Computed values

[revTPSS] Ti3Hf2N4 in No. 164: D_calc = 8.99 g/cm³, density of states at the Fermi level = 0.42 per eV per atom
[r²SCAN, against HSE06's band edges] Li2TaNbO6 in R3, Sc on Nb's site: donor transition level below the conduction band minimum = 3.94 eV, acceptor ionization energy ΔEA from the valence band edge = 1.17 eV, deepest defect level measured from the nearest band edge = 1.36 eV, defect PL peak position = 2.35 eV, classical capture barrier height in the configuration coordinate diagram = 0.99 eV
[r2SCAN] Sn4Ra4O11 in No. 38, V(O)^{0}: M_tot(with vacancy) − M_tot(pristine) = 0.00 μ_B
[r2SCAN] Al7Cu5Gd in No. 44: net magnetic moment μ = 0.00 μB per atom
[QSGW with the vertex] Mg2Cd3Se5 in I-4m2: bandgap Eg (QSGW + vertex) = 2.91 eV, smallest direct gap in vertex-corrected quasiparticle self-consistent GW = 2.91 eV
[the study of adsorption in the RPA (on RPBE's orbitals and structures)] rhombohedral Al4C3(0001), sites: 2: RPA energy of atop CO relative to its most stable non-atop site = -0.26 eV
[r²SCAN+rVV10] Al2Cu2TeS3 in No. 5: shear modulus of elasticity = 34 GPa, elastic modulus = 90 GPa
[r2SCAN] stannite Cu2HgSiTe4 in I-42m, (001) surface (remark: may be polar): surface energy per unit area = 0.78 J/m2
[r2SCAN] In2PtSr in No. 63: bulk elastic modulus = 60 GPa
[r2SCAN] Sn2ZnCdAs4(102) in No. 82: surface energy per unit area = 0.63 J/m2
[r²SCAN+U] Fe5La3O12 garnet: volume = 13.0 A^3/atom
[HSE06 with spin-orbit coupling where it matters, at 300 K] Al4SbAs3 in No. 215: hole density-of-states effective mass (HSE06) = 0.78 m_e
[the study of a defect (r²SCAN, along one configuration coordinate)] Pb3TiO5 in P21, Sn on Ti's site: defect emission linewidth (FWHM) at T = 300 K = 0.56 eV, defect electron-phonon coupling strength (Huang-Rhys S) = 23.1
[DD-RSH-CAM with spin-orbit coupling] Ba2ZnSe3 in Pnma: calculated difference between the lowest direct and fundamental band gaps (E_dir − Eg) in DD-RSH-CAM = 0.00 eV
[r2SCAN] CsCl-type NiMn, C(i): C–host binding energy for a single guest atom = -1.50 eV, V(host + one C atom) − V(host) = 6.2 Å³, M_tot(host cell + one C atom) − M_tot(host cell) = -3.38 μ_B
[r²SCAN+rVV10] ZnSiF6 in No. 148: shear modulus of elasticity = 42 GPa, elastic modulus = 97 GPa